Computed values

Task: estimate the PBE0-D3(BJ)/SMD//B3LYP-D4 result for Si-N bond breaking in silicon nitride (modeled by the cluster Si(NHSiH3)2F-NHSiH3) by H2O with assistance from 1,2-ethanediamine in aqueous solution (3 added explicit waters, c(etchant) = 1 mol/L, along the associative path) (remark: this method missed its lab check).
Answer: ΔG_RC relative to isolated reactants (T = 25 °C) 21.8 kJ mol⁻¹, ΔG_TS1 relative to the sum of the isolated reactants (Si–O bond making, T = 25 °C) 48.6 kJ mol⁻¹, free energy of intermediate 1 (adduct) at 25 °C with respect to the separated reactants 29.4 kJ mol⁻¹, ΔG of the second intermediate vs. separated reactants (adduct, 25 °C) 11.0 kJ mol⁻¹, free energy of the H-transfer transition state TS3 relative to the isolated reactants at 25 °C 29.1 kJ mol⁻¹ and Gibbs energy of the third reaction intermediate (adduct) minus the summed Gibbs energies of the individual reactants at 25 °C 14.8 kJ mol⁻¹

Task: estimate the LC-ωPBE-D3(BJ)/SMD//B3LYP-D4 result for the aqueous cleavage of the Si-Si bond of SiH3-SiH3 (a cluster model of silicon) by acid hydrolysis with H3O⁺ (explicit solvation by 3 extra waters, 1 molar etchant, direct channel, not via an adduct) (remark: this method missed its lab check; probably too high, as the hydronium must stay beside the bond).
Answer: ΔG_RC relative to isolated reactants (T = 25 °C) 31.1 kJ mol⁻¹, Gibbs free energy of the transition state (Si–O formation, Si–Si cleavage and 2 H transfers) relative to the separated reactants at 25 °C 180.9 kJ mol⁻¹ and Gibbs free energy of the product complex relative to the separated reactants at 25 °C -20.4 kJ mol⁻¹

Task: estimate the r2SCAN-D4/SMD//B3LYP-D4 result for the aqueous cleavage of the Ga-O bond of [Ga(OH)3-OSi(OH)3]⁻ (a cluster model of a silicate of Ga) by water (3 extra explicit H2O, pure water, hydrolysis reaction) (remark: this method missed its lab check; includes the metal's uptake of water; the metal may hold too few waters; forms with a further bridge, which can be much lower, were left out).
Answer: ΔG_RC relative to isolated reactants (T = 25 °C) -11.9 kJ mol⁻¹, activation free energy ΔG‡ for breaking the Ga-O bond at 25 °C (referenced to infinitely separated reactants) 55.7 kJ mol⁻¹ and Gibbs free energy of the product complex relative to the separated reactants at 25 °C -0.8 kJ mol⁻¹

Task: estimate the r2SCAN-D4/SMD//B3LYP-D4 result for the oxidative reaction of CH3C(O)OOH with the Si–Si linkage of the silicon model cluster Si(SiH3)F2–SiH3 in aqueous medium (3 additional explicit water molecules, 1 M etchant, stepwise oxidation) (remark: this method missed its lab check).
Answer: ΔG_RC relative to isolated reactants (T = 25 °C) 24.0 kJ mol⁻¹, free energy of TS1 (Si–O formation with H transfer) relative to the isolated reactants at 25 °C 28.0 kJ mol⁻¹, G(adduct intermediate) − G(separated reactants) at 25 °C 18.5 kJ mol⁻¹, free energy of the second transition state (formation of the Si-O bond with cleavage of the Si-Si and O-O bonds) with respect to the isolated reactants at 25 °C 11.3 kJ mol⁻¹ and Gibbs free energy of the product complex relative to the separated reactants at 25 °C -517.0 kJ mol⁻¹

Task: estimate the ωB97M-V/C-PCM//B3LYP-D4 result for HF attack on a SiH(OH)2-GeH3 cluster representing SiGe with Si–Ge bond rupture in aqueous medium (3 added explicit waters, c(etchant) = 1 mol/L, along the associative path) (remark: this method missed its lab check).
Answer: ΔG_RC relative to isolated reactants (T = 25 °C) 23.5 kJ mol⁻¹, Gibbs free energy of the first transition state (Si-F bond formation and 2 H transfers) relative to the separated reactants at 25 °C 66.0 kJ mol⁻¹, free energy of intermediate 1 (adduct) at 25 °C with respect to the separated reactants 54.0 kJ mol⁻¹, Gibbs energy of the Si–Ge cleavage transition state (TS2) at 25 °C measured from the reactants at infinite separation 60.1 kJ mol⁻¹, ΔG of the second intermediate vs. separated reactants (bond broken, new group bound to the center, 25 °C) 34.4 kJ mol⁻¹ and Gibbs free energy of the product complex relative to the separated reactants at 25 °C -100.6 kJ mol⁻¹

Task: estimate the LC-ωPBE-D3(BJ)/SMD//B3LYP-D4 result for the aqueous cleavage of the Ge-Ge bond of GeH(GeH3)(OH)-GeH3 (a cluster model of germanium) by F⁻ (3 further explicit waters, etchant at 1 mol/L, direct path with no adduct) (remark: this method missed its lab check).
Answer: ΔG_RC relative to isolated reactants (T = 25 °C) 31.2 kJ mol⁻¹, Gibbs free energy of the first transition state (Ge-F bond formation and Ge-Ge bond cleavage) relative to the separated reactants at 25 °C 137.5 kJ mol⁻¹, G(intermediate) − G(separated reactants) at 25 °C (bond broken, new group on the center) 128.9 kJ mol⁻¹, Gibbs free energy of the second transition state (H transfer) relative to the separated reactants at 25 °C 138.9 kJ mol⁻¹ and Gibbs free energy of the product complex relative to the separated reactants at 25 °C 54.1 kJ mol⁻¹

Task: estimate the ωB97M-V/SMD//B3LYP-D4 result for the aqueous oxidation of the Si-H bond of Si(SiH3)F2-H (a cluster model of silicon) by H2O2 (3 further explicit waters, etchant at 1 mol/L, multistep oxidation) (remark: this method missed its lab check).
Answer: ΔG_RC relative to isolated reactants (T = 25 °C) 23.5 kJ mol⁻¹, free energy of TS1 (Si–O formation with H transfer) relative to the isolated reactants at 25 °C 34.3 kJ mol⁻¹, G(adduct intermediate) − G(separated reactants) at 25 °C 30.5 kJ mol⁻¹ and Gibbs free energy of the product complex relative to the separated reactants at 25 °C -438.2 kJ mol⁻¹

Task: estimate the ωB97M-V/C-PCM//B3LYP-D4 result for the aqueous cleavage of the Ti-O bond of Ti(OH)3-OSi(OH)3 (a cluster model of a silicate of Ti) by H2O2 (keeping its O-O bond) (3 further explicit waters, etchant at 1 mol/L, a path on which the metal first binds the new group) (remark: this method missed its lab check; includes the metal's uptake of water; the metal may hold too few waters; forms with a further bridge, which can be much lower, were left out).
Answer: ΔG_RC relative to isolated reactants (T = 25 °C) 9.3 kJ mol⁻¹, ΔG_TS1 relative to the sum of the isolated reactants (Ti–O bond making, T = 25 °C) 41.6 kJ mol⁻¹, Gibbs energy with respect to the infinitely separated reactants of the intermediate with the bond intact and a new group other than water coordinated to the metal at 25 °C 32.2 kJ mol⁻¹, Gibbs energy of the Ti–O cleavage transition state (TS2) at 25 °C measured from the reactants at infinite separation 41.4 kJ mol⁻¹ and Gibbs free energy of the product complex relative to the separated reactants at 25 °C -0.6 kJ mol⁻¹